DFT results

| Crystal | Symmetry | Functional | Remark | Result |
|---|---|---|---|---|
| Sc6RhAu5 | Cmmm | r2SCAN | metallic, and in good metals electrons carry most of the heat | K/G 3.09; longitudinal sound velocity 4.14 km/s; S-wave velocity VS 1.97 km/s; mean sound speed 2.21 km/s; Debye temperature (ΘD) 247 K; amorphous limit of the lattice thermal conductivity 0.63 W/m·K |
| CaI4 | P-1 | r²SCAN+rVV10 | - | average partial charge on calcium by Bader partitioning 1.53 e; average partial charge on iodine by Bader partitioning -0.38 e |
| Pt2VSe6 | #11 | r²SCAN+rVV10 | - | total magnetic moment per atom 0.1 μB per atom |
| farringtonite-type MgCo2(PO4)2 | - | r²SCAN+U | - | me* at 24° from [101] 34 m_e |
| Hf4Ru2In5 | #10 | r2SCAN | - | average atomic basin volume of hafnium from Bader analysis 15.6 Å³; average atomic basin volume of ruthenium from Bader analysis 21.2 Å³; average atomic basin volume of indium from Bader analysis 25.0 Å³ |
| Gd3ScO6 | #148 | HSE06 | - | theoretical bandgap 5.9 eV |
| V3Rh6Ga | #11 | r2SCAN | - | theoretical bandgap 0.0 eV |
| Rb2ThPuSe4 | #10 | r²SCAN+rVV10 | - | shortest Th–Se bond length 2.91 Å; shortest Pu–Se bond length 2.99 Å; shortest Rb–Se bond length 3.39 Å |